With r2SCAN, we obtain for Ti on Hf's site next to interstitial Li in monoclinic HfO2 in P21/c (net spin 0 μB at charge +1 and 1 μB at charge 0) (remark: the host also self-traps holes; such values missed their lab check) an emission FWHM at 0 K for hole capture in charge state 0 of 0.51 eV.

With DD-r²SCAN, we obtain for the Si-O pair (Si_C–O_i) in 4H-carborundum (quasi-cubic (k) C site, total magnetic moment 0 μB for q = +2 and 1 μB for q = +1, metastable configuration for q = +2) (remark: one charge is never the lowest (negative U); such values missed their lab check) a free-to-bound emission linewidth at 0 K (electron capture in charge state +2) of 0.27 eV.

Calculations on the Sc-N pair (Sc_Ga–N_i) in gallium mononitride (GaN) (spin magnetic moments of 1 and 0 μB in charge states 0 and -1, respectively) with HSE06 (remark: such values missed their lab check) yield an emission FWHM at 0 K for hole capture in charge state -1 of 0.42 eV.

Calculations on the B-H pair (B_Al–H_i) in aluminium nitride (AlN) (total spin moment of 1 μB in the 0 charge state and 0 μB in the -1 charge state, with a metastable structure in the 0 charge state) with HSE06 (remark: one charge is never the lowest (negative U); such values missed their lab check) yield a free-to-bound emission linewidth at 0 K (electron capture in charge state 0) of 0.59 eV and an emission FWHM at 0 K for hole capture in charge state -1 of 0.57 eV.

Calculations on Al on Si's site next to B on Si's site in diamond cubic Si in Fd-3m (net spin 1 μB at charge -1 and 0 μB at charge -2) with HISS (remark: the pair isn't bound at some charges; such values missed their lab check) yield a free-to-bound emission linewidth at 0 K (electron capture in charge state -1) of 0.24 eV and an emission FWHM at 0 K for hole capture in charge state -2 of 0.18 eV.